{"formula": "adsorbed CHCHCHC on Al/Ru-terminated RuAl(110)", "xc": "rev-vdW-DF2", "shortest interfacial C–Ru bond, adsorbate C to surface Ru [angstrom]": 1.95, "shortest interfacial C–Al bond, adsorbate C to surface Al [angstrom]": 2.17, "longest carbon-carbon bond length in the adsorbate [angstrom]": 1.45, "d_max(C-H) within the adsorbate [angstrom]": 1.10}